Calculations on ZnBiI in Cmcm, #63 (ε_[001] = +1.6%, uniaxial) with rVV10 yield a mean atomic volume of 37.0 A^3/atom.
Calculations on LaNi₂Ga in R3̄m, #166 with MACE-MPA-0 (machine-learned potential) yield a mean atomic volume of 18.5 A^3/atom.
With DFT (r2SCAN), we obtain for HfZr₂TiO₈ in P4̄2m, #111 a unit cell dimension a of 5.070 angstrom, a c of 5.062 angstrom, a calculated density of 6.849 g/cc, a mean nearest-neighbour distance of 1.995 angstrom, a smallest first-neighbour distance of zirconium of 2.103 angstrom and a maximum first-shell Zr–neighbour separation r_max of 2.331 angstrom.
Calculations on Ti₄CoIrAl₄ in P1̄, #2 with DFT (r2SCAN) yield a D(E) averaged from about 0.4 eV below to about 0.4 eV above E_F of 0.637 states/eV per atom, a spin polarisation in the vicinity of the Fermi level of 2.63 % and a maximum site-projected spin moment of 1.474 μB.
With DFT (PBEsol), we obtain for MgCdHgSe3 in P-4m2 a ΔE_f of -0.66 eV/atom.
Calculations on AgInZrTe3 in P21/m with PET-MAD-S 1.6 (machine-learned potential) yield an incompressibility of 27 GPa.
With M11, we obtain for In₄PAs₂Sb in P4̄m2, #115 a calculated direct gap E_g,dir of 4.294 eV.
Calculations on Ag₃NO₃S in R3c, #161 with MACE-MPA-0 (machine-learned potential) yield a VRH shear modulus G of 12.16 GPa, a VRH-averaged elastic modulus E of 31.74 GPa, an elastic tensor component C11 of 51.76 GPa, an elastic tensor component C12 of 12.88 GPa, an elastic tensor component C13 of 20.49 GPa and an elastic tensor component C33 of 34.18 GPa.
With DD-RSH-CAM, we obtain for rhombohedral tungsten disulphide (ε_[11̄00] = -1.2%, uniaxial) a calculated direct gap E_g,dir of 2.439 eV. Experimentally, unstrained WS2 (3R, R3m) has a smallest direct gap of 2.06 eV (77 K, A exciton transition energy, exciton binding not added).
With DFT (r2SCAN), we obtain for TiNbMo₄ in F4̄3m, #216 a lowest zone-center optical phonon frequency (negative if imaginary) of 156.9 1/cm.
Calculations on CaLaGa₄ in Imm2, #44 with hybrid DFT (HSE06) yield a calculated energy band gap of 0.00 eV.
With TASK, we obtain for In₅GaP₅As in P3m1, #156 a CBM effective mass of 0.14 m₀.